DFT results

compound, space group, system, functional, remark, result, measured
ScBa2Cu3O7, Pmmm, at 8 GPa, HSEsol, -, calculated E_gap 0.00 eV, -
α-Zn3P2, -, -, GGA-PBEsol, doubtful: the gap is so narrow that the bands may be inverted, average electron effective mass 0.15 m_0, -
Ga2AlP3, "P63mc, hexagonal", -, optB88-vdW, -, hole effective mass (harmonic mean over directions) 0.267 m_0, -
CdZn3S2Te2, "Cmm2, orthorhombic", +1% [001] uniaxial strain, GGA-PBEsol, -, average electron effective mass 0.10 m_0, -
BeCd2HgSe4, Pmm2, -, HSE06@PBE, -, calculated E_gap 1.32 eV, -
SnGeO4, "Pmn21, orthorhombic", -, HSE06@PBE, -, calculated E_gap 2.79 eV, -
orthorhombic perovskite BaTiO3, -, +2% isotropic strain within the (010) plane, GGA-PBEsol, -, maximum distance from O to its first-shell neighbors 2.030 angstrom; out-of-plane strain normal to (010) -0.787 %, -
BeHg2S2Se, "P3m1, trigonal", -, MACE-MPA-0 (machine-learned potential), -, "c44 10.37 GPa; Poisson's ratio (Hill) 0.377; longitudinal wave speed cL in a polycrystal 3.265 km s⁻¹; speed of sound (shear waves, polycrystal) 1.452 km s⁻¹; Debye temperature from elastic constants 170.8 K", -
GaAlO3, "R3c, rhombohedral", -3% [0001] uniaxial strain, revPBE+D3, -, atomic volume 9.1 Å3/atom, -
TiZr2Al, R-3m, -1.6% uniaxial strain along [11-20], GGA-PBE, -, total magnetic moment per atom 0.00 μB/atom, -
BiGaTe2H2, "Pmm2, orthorhombic", -, r²SCAN, -, average DOS within approximately ±0.2 eV of the Fermi level 0.250 states/eV per atom, -
La2NiIn5Ga5, "I-4m2, tetragonal", -, GGA-PBE, -, formation energy -0.29 eV atom⁻¹, -
WMoAl10, "P312, trigonal", +2% isotropic strain within the (0001) plane, revPBE, -, average DOS within approximately ±0.4 eV of the Fermi level 0.201 states/eV per atom, -
AuGaNI, "R3m, rhombohedral", -, rev-vdW-DF2, -, atomic volume 21.2 Å3/atom, -
Ga4PAs3, "Pmm2, orthorhombic", -, GFN1-xTB (tight binding), -, incompressibility 60 GPa, -
Zn2SeTe, "P3m1, trigonal", -2% isotropic strain within the (10-10) plane, GGA-PBE, -, calculated minimum vertical band gap 0.418 eV, "unstrained ZnSe0.5Te0.5 (alloy, F-43m): band gap 2.12 eV"